Computed values

HSE06 ΔSCF run on Al2O3 on (0001)-oriented GaN, Ga atom (bonded to 2 O at 1.87 to 2.07 Å and 2 N at 1.96 to 1.97 Å; 2.6 Å from the defect's centre; 0.5 Å into the GaN from the interface at the Ga face (0001) of GaN) at an N vacancy with added 2 F (charge +1; 1.1 Å into the GaN from the interface at the Ga face (0001) of GaN) in a stack (remark: atoms' shifts narrowly missed their lab check; one small model of the interface; the glass has partly ordered; includes a wider rearrangement of the stack) finished: core-level Ga 2p binding-energy shift (relative to the same atom without the defect) = 0.78 eV
PBEsol on r²SCAN geometries run on B2Zr [P6/mmm], vacancy-mediated migration of platinum, Zr-site substitutional–vacancy pair, vacancy also on the Zr site (remark: not checked against measurements; may not be converged with the cell's size) finished: solute-vacancy binding energy (positive if they attract) = 0.47 eV
ωB97M-V without VV10//ωB97X-D3(BJ) run on gaseous ScCl2(OtBu), name: (tert-butoxo)dichloroscandium finished: dipole moment = 3.81 D
a mean-field microkinetic model on r²SCAN+rVV10//rev-vdW-DF2 (worse than guessing on published processes) run on thermal ALD of Ti5Si3 on Si/Ti-terminated Ti5Si3(0001) from Ti(CH3)2Cp2, then SiHCl3, then H2, doses: 10 Pa for 2 s then 100 Pa for 10 s then 100 Pa for 10 s, with 5 s purges (remark: this model missed its lab check; the model has no sink for the precursor's carbon, so any that stays limits growth; some by-products' volatility is assumed; saturation is unsure, as dense layers rebuild the surface; no growth of Ti5Si3, with solid TiC favoured; that may be false, as this functional puts deposition too far uphill) finished: net Si growth per cycle (200 °C) = 0.00 atoms/nm², net Ti growth per cycle (200 °C) = -0.0063 atoms/nm²
r²SCAN+rVV10 run on AlN(0001) with 0.75 F per top-layer Al atom, surface Al atom (bonded to F and 3 N; 1.8 Å below the adsorbate-free surface's top heavy atom) beside reacted ZnEt2 (split into C2H5Zn (on F) and C2H5 (on Al)), adsorbate coverage of 1.00 per nm² (remark: the slab has an unscreened polarization field; other products may be lower) finished: bond length Al-F = 1.72 Å, shortest bond length Al-N = 1.88 Å, longest bond length Al-N = 1.90 Å
DFT-r2SCAN run on La replacing Si in a stack of amorphous HfO2 and amorphous SiO2 between TiN(001) electrodes, O excess 1.7 nm⁻², 9.6 Å from the electrode's outer plane at interface 2 (with the amorphous SiO2) and 1.2 Å from the boundary between the oxides, in the amorphous SiO2, at a site bonded to 4 O, 8.6×10¹³ per cm² (remark: one site in one model; the defect moves or rebonds away from this site) finished: charge state at the electrode's Fermi level = -1 e, number of Bader electrons that the electrode gains from the defect = -0.43, Bader charge of the La atom = 2.21 e, length of the La atom's shortest bond, to O = 2.120 Å
HISS run on β-Ga2O3 [C2/m], C on O's site next to a vacancy of O, on the O site with 4 Ga neighbours at a mean 2.01 Å and the O site with 3 Ga neighbours at a mean 1.87 Å, net spin 0 μB at charge +2 and 1 μB at charge +1, in a metastable form at charge +1 (remark: one charge is never the lowest (negative U); one vibration describes it poorly; the host also self-traps holes; such values missed their lab check) finished: emission width at 0 K (hole capture at charge +1) = 0.49 eV
rev-vdW-DF2 run on atomic H adsorbed on Al-terminated θ-CuAl2(001) precovered with 2.2 Me-amd per nm², 1.83 nm² cell, Me-amd: N,N'-dimethylacetamidinate (remark: this method missed its lab check on clean surfaces; the layer has a lower arrangement that the search missed) finished: formation energy (against H2(g)) = -0.27 eV